Calculated properties

An O atom (bonded to 2 In and 1 Ga; 3.36 Å from the defect) (the lower in shift of 2 such) at interstitial H (charge +1; as a hydroxyl; nearest metals Zn at 2.4 Å, Zn at 2.4 Å, In at 2.5 Å, Ga at 2.6 Å and Ga at 2.9 Å) in amorphous InGaZnO4 quenched at 3 K/ps was studied in DFT (r2SCAN) (remark: not checked against measurements; a learned potential made the glass; includes a lasting rearrangement of the glass; without the cell's charged background, about 0.2 eV higher per unit of positive charge; with the core hole its sign may differ), where its initial-state O 1s binding-energy shift (relative to its element's mean in the defect-free film) equals -0.32 eV and its initial-state O 1s binding-energy shift (relative to the same atom without the defect) equals 0.14 eV.